DFT results

## Pb5SnS4Se2 in P-3m1, under biaxial strain of +2.4% in the (11-20) plane
PBEsol results
remark: without LO-TO splitting
highest-frequency Γ mode without LO–TO splitting: 221 cm^-1

## SnSi3C2Ge2 in Pmm2
optB88-vdW results
remark: doubtful: it includes the strain energy of another functional's geometry
formation energy from the elements: 0.40 eV per atom

## TiNbSi2 in Pmc2_1
HSE06 results
mean density of states in a window of roughly ±0.2 eV centred on E_F: 0.425 states/eV per atom

## Ca3PBr3 in Pm-3m, ε_[001] = -0.5%, uniaxial
PET-OMat-S (machine-learned potential) results
strain-induced change in total energy: 0.192 meV/atom
uniaxial stress (tension positive): -0.418 GPa

## Ru4NiPdAl4 in Amm2, ε_[001] = -1%, uniaxial
PBEsol results
lowest optical phonon frequency at Γ (imaginary shown as negative): -50.92 cm^-1

## BaSrI2Cl2 in R3m
SevenNet-l3i5 (machine-learned potential) results
remark: doubtful: the cell and its end members may not have kept one structure
ΔH_mix relative to BaSrCl4 (R-3m) and BaSrI4 (R-3m): 76.50 meV/atom

## In2Ga5As6Sb in R3m
r2SCANh results
calculated minimum direct band gap: 0.480 eV

## MgAl2Te4 in R-3m
PET-MAD-S 1.6+D3(BJ) (machine-learned potential) results
elastic constant C44: 10.85 GPa
VRH Poisson's ratio: 0.278

## MgBe3Se4 in P-43m
PET-OMAD-S (machine-learned potential) results
transverse wave speed c_T in a polycrystalline solid: 2.951 km/s
Θ_D (elastic): 366.4 K

## ZrAuCd2 in P4/mmm, on the lattice of ZrAuIn2
PBEsol results
lowest optical phonon frequency at Γ (imaginary shown as negative): 46.81 cm^-1

## B20 RuGe in P213
PET-MAD-S 1.6 (machine-learned potential) results
volume: 14.4 Å^3/atom

## La2Au in P-3m1
HSE06 results
volume: 33.7 Å^3/atom